Simulation summary

ordered Sr₂Al₀.₅Ga₂.₅ (Amm2); DFT (r2SCAN); mean distance from Al to its 2 nearest neighbours: 2.543 Å
Al₂B₆Fe₆Ga (C2/m); DFT (r2SCAN); mean distance from Al to its 2 nearest neighbours: 2.246 Å; mean distance from Ga to its 2 nearest neighbours: 2.262 Å